Simulation summary

Calculations on a free-standing 1.73 nm thick (100) film of Co (space group Fm-3m) (10 atomic layers) with GGA-PBEsol yield a maximum atomic magnetic moment of 1.81 μB, a minimum atomic magnetic moment m_min (negative when opposite to the largest moment) of 1.59 μB and a net magnetic moment per 10-atom cell (sum of atomic moments) of 16.48 μB. With RPBE on rescaled r²SCAN geometries, we obtain for a free-standing wire, 0.81 nm across and running along [110], of rhodium (Rh) (space group #225) (10 atoms per repeat) (remark: functionals differ widely on its moments) a maximum atomic magnetic moment of 0.87 μB, a minimum atomic magnetic moment m_min (negative when opposite to the largest moment) of 0.54 μB and a net magnetic moment per 10-atom cell (sum of atomic moments) of 6.70 μB. With r²SCAN, we obtain for mode I cleavage on (210) in titanium nitride (TiN) (space group #225) (cut between atomic planes 0.95 Å apart, with Ti and N outermost on both sides) (remark: r2SCAN probably overstates the clean faces' magnetism) a maximum local magnetic moment at a rigid opening of 1.9 Å of 0.25 μB, a maximum local magnetic moment at a rigid opening of 2.6 Å of 0.27 μB, a maximum local magnetic moment at a rigid opening of 3.6 Å of 0.27 μB and a largest magnetic moment on any atom after complete rigid separation of 0.26 μB. Calculations on a freestanding 1.31 nm (100) film of cobalt monosilicide (CoSi) (space group #198) (24 atomic layers, both faces Co/Si-terminated and cut 0.87 Å above the next Co/Si layer) with r²SCAN (remark: magnetic here, unlike the bulk, perhaps spuriously; functionals differ widely on its moments) yield a maximum atomic magnetic moment of 0.86 μB, a minimum atomic magnetic moment m_min (negative when opposite to the largest moment) of -0.86 μB and a net magnetic moment per 24-atom cell (sum of atomic moments) of 0.00 μB. Calculations on a free-standing wire, 0.47 nm across and running along [111], of molybdenum (Mo) (space group #229) (3 atoms per repeat) with r²SCAN (remark: the relaxation wasn't fully converged; magnetic here, unlike the bulk, perhaps spuriously; its moments are unsure; functionals differ widely on its moments; another spin state competes) yield a maximum atomic magnetic moment of 0.57 μB, a minimum atomic magnetic moment m_min (negative when opposite to the largest moment) of 0.14 μB and a net magnetic moment per 3-atom cell (sum of atomic moments) of 0.87 μB. Calculations on a free-standing wire, 1.17 nm across and running along [100], of ruthenium aluminide (RuAl) (space group #221) (24 atoms per repeat, as Al12Ru12) with r²SCAN (remark: magnetic here, unlike the bulk, perhaps spuriously; functionals differ widely on its moments) yield a maximum atomic magnetic moment of 1.14 μB, a minimum atomic magnetic moment m_min (negative when opposite to the largest moment) of -0.60 μB and a net magnetic moment per 24-atom cell (sum of atomic moments) of 1.27 μB. With r²SCAN, we obtain for a freestanding 1.24 nm (111) film of copper (Cu) (space group #225) (6 atomic layers, with 9 O atoms/nm² adsorbed in an ordered layer on the top face) (remark: magnetic here, unlike the bulk, perhaps spuriously; functionals differ widely on its moments) a maximum atomic magnetic moment of 0.28 μB, a minimum atomic magnetic moment m_min (negative when opposite to the largest moment) of 0.00 μB and a net magnetic moment per 13-atom cell (sum of atomic moments) of 0.51 μB. Calculations on a free-standing 0.48 nm diameter [10-10] nanowire of Os (space group P63/mmc) (6 atoms per repeat) with PBEsol on rescaled r²SCAN geometries yield a maximum atomic magnetic moment of 0.81 μB, a minimum atomic magnetic moment m_min (negative when opposite to the largest moment) of 0.08 μB and a net magnetic moment per 6-atom cell (sum of atomic moments) of 3.40 μB. Calculations on a free-standing 1.14 nm thick (001) film of TaP (space group I41md) (8 atomic layers, unlike faces with the top one Ta-terminated) with r²SCAN (remark: magnetic here, unlike the bulk, perhaps spuriously; functionals differ widely on its moments) yield a maximum atomic magnetic moment of 0.76 μB, a minimum atomic magnetic moment m_min (negative when opposite to the largest moment) of -0.04 μB and a net magnetic moment per 8-atom cell (sum of atomic moments) of 0.81 μB. Calculations on a freestanding 0.76 nm (10-10) film of tungsten carbide (WC) (space group #187) (6 atomic layers, unlike faces with the top one C-terminated) with RPBE on rescaled r²SCAN geometries (remark: a lower magnetic state may have been missed; functionals differ widely on its moments) yield a maximum atomic magnetic moment of 0.00 μB. Calculations on a free-standing wire, 1.53 nm across and running along [110], of Ir-Al compound IrAl (space group #221) (58 atoms per repeat, as Al29Ir29) with r²SCAN (remark: magnetic here, unlike the bulk, perhaps spuriously; functionals differ widely on its moments; its moments gain little, and may vanish with more k-points) yield a maximum atomic magnetic moment of 0.40 μB, a minimum atomic magnetic moment m_min (negative when opposite to the largest moment) of -0.01 μB and a net magnetic moment per 58-atom cell (sum of atomic moments) of 1.70 μB. With PBEsol on rescaled r²SCAN geometries, we obtain for a free-standing 0.27 nm thick (11-20) film of Ru (space group P63/mmc) (2 atomic layers) (remark: functionals differ widely on its moments) a maximum atomic magnetic moment of 0.00 μB. With RPBE on rescaled r²SCAN geometries, we obtain for a freestanding 0.23 nm (111) film of titanium aluminide (TiAl) (space group #123) (indices of the four-atom cell, 1 atomic layer) a maximum atomic magnetic moment of 1.33 μB, a minimum atomic magnetic moment m_min (negative when opposite to the largest moment) of 0.01 μB and a net magnetic moment per 2-atom cell (sum of atomic moments) of 1.34 μB.